Computed values

BaCuSF (barium copper sulfide fluoride) (P4/nmm) was studied in optB88-vdW, where its ΔH_f equals -2.23 eV/atom.
Within PBE0, scheelite-type hafnium germanate is found to have a ΔH_f of -2.70 eV/atom.
Within PBE+D3, BaAg2SnS4 (I222) is found to have a ΔH_f of -0.80 eV/atom.
When AlO(OH) (boehmite, Cmcm) is measured, the formation enthalpy is -1000 kJ/mol (298 K). Within RPBE, delta-aluminum oxide hydroxide (Pmn21) is found to have a ΔH_f of -2.06 eV/atom.